First-principles data

We ran B3LYP-D4/C-PCM on the intermediate in the aqueous cleavage of the Si-Br bond of Si(SiH3)3-Br (a cluster model of silicon after a halogen's etch) by NH3 (3 further explicit waters, etchant at 1 mol/L, associative path; at this point: adduct) and found that its Si–Br_LG distance (LG: leaving group) is 2.975 angstrom, its Si-N bond length (entering group) is 1.932 angstrom and its angle θ between the newly formed bond and the bond to the leaving group (LG) is 176 °.
When the metathesis reaction SiBr4 + SiH2Cl2 → SiBr3Cl + SiH2BrCl in the gas phase is calculated with ωB97X-D3(BJ), the d(Si-Br) for the reacting bond of reactant 1 is 2.18 angstrom, the first-reactant Mayer bond order for the Si–Br bond that undergoes reaction is 1.26, the Si Hirshfeld charge (first reactant) is 0.25 e, the length of the silicon–chlorine bond that reacts in the second reactant is 2.04 angstrom, the Mayer bond order of the reacting Si-Cl bond in the second reactant is 1.18 and the Hirshfeld partial charge on the Si atom of the second reactant is 0.35 e.
When gaseous SiBr2I2 is calculated with PBE0-D3(BJ), the d(Si-Br) is 2.20 angstrom and the d(Si-I) is 2.42 angstrom.
When the TS of the ligand exchange NbBr5(g) + SiH2Cl2(g) → NbBr4Cl(g) + SiH2BrCl(g) (on the singlet surface) is calculated with ωB97X-D3(BJ), the length of the forming Si–Br bond is 2.53 angstrom and the MBO of the forming Si–Br bond is 0.61.
We ran ωB97X-D3(BJ) on the TS of the ligand exchange ScBr3(g) + SiH2Cl2(g) → ScBr2Cl(g) + SiH2BrCl(g) (on the singlet surface) and found that its length of the forming Si–Br bond is 2.60 angstrom and its MBO of the forming Si–Br bond is 0.56.
We ran ωB97X-D3(BJ) on gaseous SiBr(OMe)2⁺ (singlet, cation of: bromodimethoxosilicon) and found that its Si–Br interatomic distance is 2.105 angstrom, its central atom–ligand distance d(Si–O) is 1.561 angstrom, its θ_min(Br–Si–O) is 118 °, its widest angle at silicon between Si–Br and Si–O bonds is 122 ° and its bond angle ∠(O–Si–O) is 120 °.
When the transition state for formation of MoO2(SiH3)Br and SiH3Br from MoO2Br2 and Si2H6 by homogeneous vapor-phase silylation (on the singlet surface) is calculated with ωB97X-D3(BJ), the length of the forming Si–Br bond is 2.59 angstrom and the MBO of the forming Si–Br bond is 0.60.
When the gas-phase silylation reaction SiBr4 + Si2H6 → SiH3SiBr3 + SiH3Br is calculated with ωB97X-D3(BJ), the d(Si-Br) for the reacting bond of reactant 1 is 2.18 angstrom, the first-reactant Mayer bond order for the Si–Br bond that undergoes reaction is 1.26, the Si Hirshfeld charge (first reactant) is 0.25 e, the Si-Si bond length (reacting bond, second reactant) is 2.33 angstrom, the bond order (Mayer) of the second reactant's Si-Si bond involved in the reaction is 0.95 and the Hirshfeld charge of the reacting Si atom in the second reactant is 0.2 e.
We ran ωB97X-D3(BJ) on the TS of the ligand exchange NbBr5(g) + Si2H6(g) → NbHBr4(g) + SiH3SiH2Br(g) (on the singlet surface) and found that its length of the forming Si–Br bond is 2.46 angstrom and its MBO of the forming Si–Br bond is 0.65.
We ran ωB97X-D3(BJ) on the gas-phase protolysis SiBr4 + HCl → SiBr3Cl + HBr and found that its d(Si-Br) for the reacting bond of reactant 1 is 2.18 angstrom, its first-reactant Mayer bond order for the Si–Br bond that undergoes reaction is 1.26, its Si Hirshfeld charge (first reactant) is 0.25 e, its length of the hydrogen–chlorine bond that reacts in the second reactant is 1.28 angstrom and its Mayer bond order of the reacting H-Cl bond in the second reactant is 0.99.
We ran ωB97X-D3(BJ) on gaseous SiBr(NMe2)⁺ (doublet, cation of: bromo(dimethylamido)silicon) and found that its Si–Br interatomic distance is 2.136 angstrom, its Si–N interatomic distance is 1.642 angstrom and its Br–Si–N angle is 122 °.
We ran ωB97X-D3(BJ) on the post-reaction complex for the gas-phase silyl transfer MoBr4 + Si2H6 → Mo(SiH3)Br3 + SiH3Br (multiplicity = 3) and found that its Si-Br bond distance (bond that forms during the reaction) is 2.24 angstrom and its Mayer bond order of the Si–Br bond formed in the reaction is 1.01.
We ran ωB97X-D3(BJ) on the transition-state structure for vapor-phase formation of MoO2(OSiH2OSiH2OSiH2OSiH2Br)Br from MoO2Br2 and cyclo-(OSiH2OSiH2OSiH2OSiH2) (singlet path; second reactant: a molecular model of a siloxane ring of four Si; surface modeled: silica) and found that its length of the forming Si–Br bond is 2.43 angstrom and its MBO of the forming Si–Br bond is 0.69.
When SiH2(SiH3)-Br in aqueous solution (prior to attack on the bond marked by the dash) is calculated with B3LYP-D4/C-PCM, the Si–Br_LG distance (LG: leaving group) is 2.280 angstrom.
We ran ωB97X-D3(BJ) on the MoO2Br2 + SiF(OSiH3)3 → MoO2BrF + SiBr(OSiH3)3 transition state (gas phase) (singlet path; second reactant: a molecular model of a fluoride; surface modeled: silica) and found that its length of the forming Si–Br bond is 2.46 angstrom and its MBO of the forming Si–Br bond is 0.60.
When the intermediate in the aqueous cleavage of the Si-Br bond of Si(SiH3)3-Br (a cluster model of silicon after a halogen's etch) by HO2⁻ (keeping its O-O bond) (3 further explicit waters, etchant at 1 mol/L, associative path; at this point: adduct) is calculated with B3LYP-D4/C-PCM, the Si–Br_LG distance (LG: leaving group) is 2.811 angstrom, the Si-O bond length (entering group) is 1.860 angstrom and the angle θ between the newly formed bond and the bond to the leaving group (LG) is 178 °.
When the transition state of the gas-phase ligand exchange SiBr4 + SiH2Cl2 → SiBr3Cl + SiH2BrCl (singlet path) is calculated with ωB97X-D3(BJ), the Si···Br separation in the bond undergoing cleavage is 2.32 angstrom, the Mayer bond order of the breaking Si–Br bond is 0.88, the Si···Cl separation in the bond undergoing cleavage is 2.32 angstrom, the Mayer bond order of the breaking Si–Cl bond is 0.69, the length of the forming Si–Cl bond is 2.60 angstrom and the MBO of the forming Si–Cl bond is 0.44.
We ran B3LYP-D4/C-PCM on the first transition state in the aqueous cleavage of the Si-Br bond of SiH2(SiH3)-Br (a cluster model of silicon after a halogen's etch) by HF (3 further explicit waters, etchant at 1 mol/L, associative path; at this point: Si-F forms and 2 H transfers) and found that its Si–Br_LG distance (LG: leaving group) is 2.339 angstrom, its imag. freq. (abs. value) is 92 1/cm, its length of the forming Si–F bond is 2.488 angstrom and its entering group–reaction centre–leaving group angle is 178 °.
When gaseous SiBr(NMe2)2 (name: bromobis(dimethylamido)silicon) is calculated with ωB97X-D3(BJ), the Si–Br interatomic distance is 2.267 angstrom, the shortest centre–ligand Si–N bond distance is 1.712 angstrom, the center-to-ligand d_max(Si–N) is 1.718 angstrom, the θ_min(Br–Si–N) is 107 °, the widest angle at silicon between Si–Br and Si–N bonds is 112 ° and the bond angle ∠(N–Si–N) is 108 °.
When the SiBr4 + HI → SiBr3I + HBr protolysis transition state in the gas phase (on the singlet surface) is calculated with ωB97X-D3(BJ), the Si···Br separation in the bond undergoing cleavage is 2.50 angstrom, the Mayer bond order of the breaking Si–Br bond is 0.74, the H···I separation in the bond undergoing cleavage is 1.72 angstrom, the Mayer bond order of the breaking H–I bond is 0.71, the length of the forming Si–I bond is 2.61 angstrom and the MBO of the forming Si–I bond is 0.78.